Calculated properties

Crystal; Case; Theory; Remark; Result
dehydrated amorphous SiO2 with 1.4 free OH groups per nm² and strained, exposed Si atoms; reaction Ge2H6 → GeH3* + GeH3* (opening one of the surface's Si-O bonds), supercell area 1.45 nm², p_gas = 10 Pa; transition-state theory on rev-vdW-DF2//r²SCAN+rVV10; "this method missed its lab check on sticking probabilities; one patch of a glass that a learned potential made; the product can fall back, so it assumes a further step that takes 1 s; the slab has a lower form; with estimated vibrations"; "log10 of the net rate per site in s⁻¹ at 150 °C, ignoring competing reactions -10.4; log10 of the net rate per site in s⁻¹ at 250 °C, ignoring competing reactions -9.3; log10 of the net rate per site in s⁻¹ at 350 °C, ignoring competing reactions -9.8; log10 of the net rate per site in s⁻¹ at 450 °C, ignoring competing reactions -10.2"
amorphous Si3N4 film surface with NH2 and NH site densities of 4.3 and 4.3 nm⁻², respectively; "reaction [CH3O3S]* + Mo(CO)6 → [CH3O3S]Mo(CO)5* + CO at a full inhibitor layer of methanesulfonic acid (bound by MeSO3H + NH2* → CH3SO3* + NH3; 3.4 per nm²), supercell area 1.16 nm², p_gas = 10 Pa"; transition-state theory on ωB97M-V//r²SCAN+rVV10; "not checked against measurements; its edge-sharing tetrahedra may be unusually reactive; one patch of a glass that a learned potential made; the slab has a lower form; with estimated vibrations"; "log10 of the net rate per site in s⁻¹ at 150 °C, ignoring competing reactions -7.2; log10 of the net rate per site in s⁻¹ at 250 °C, ignoring competing reactions -5.8; log10 of the net rate per site in s⁻¹ at 350 °C, ignoring competing reactions -4.8"
bare ruthenium(0001); reaction CCTBA → Co2(CO)5(C6H10)* + CO* (CCTBA = dicobalt hexacarbonyl tert-butylacetylene), supercell area 1.01 nm², p_gas = 10 Pa; transition-state theory on rev-vdW-DF2//r²SCAN+rVV10; "this method missed its lab check on sticking probabilities; a lower path may exist; other bonds change too; the adsorbed molecule has a nearly broken bond; the product can fall back, so it assumes a further step that takes 1 s; with estimated vibrations"; "log10 of the net rate per site in s⁻¹ at 150 °C, ignoring competing reactions 4.1; log10 of the net rate per site in s⁻¹ at 250 °C, ignoring competing reactions 3.8; log10 of the net rate per site in s⁻¹ at 350 °C, ignoring competing reactions 3.4; log10 of the net rate per site in s⁻¹ at 450 °C, ignoring competing reactions 3.1"
a-Al2O3 (7.2 OH/nm²); "reaction [C6H6N]* + WF6 → F* + [C6H6N]WF5 at a full inhibitor layer of aniline (bound by aniline + OH* → C6H6N* + H2O; 4.5 per nm²), supercell area 1.11 nm², p_gas = 10 Pa"; transition-state theory on HSE06-D3(BJ)//r²SCAN+rVV10; "not checked against measurements; from a constrained structure, not a true saddle; one patch of a glass that a learned potential made; the slab has a lower form; the top may be a constrained point on the way into the layer; with estimated vibrations"; "log10 of the net rate per site in s⁻¹ at 250 °C, ignoring competing reactions -15.6; log10 of the net rate per site in s⁻¹ at 400 °C, ignoring competing reactions -12.3; log10 of the net rate per site in s⁻¹ at 550 °C, ignoring competing reactions -10.1"